DFT results

Crystal; System; Method; Remark; Quadrupole coupling C_Q of ¹⁷O [MHz]; Field-gradient asymmetry η
low-density non-crystalline InGaZnO₄ (mass density 5.53 g/cm³); O atom (bonded to 1 In and 2 Ga at 1.84 to 2.23 Å), pristine, quenched model 1; DFT-r2SCAN; "such values missed their lab check; a learned potential made the glass"; 5.12; 0.73